## ZnNSe$_3$ in C2/m, #12
PBE+D3(BJ) results
density of electronic states g(E) within roughly 0.2 eV on either side of the Fermi level: 0.243 states/eV per atom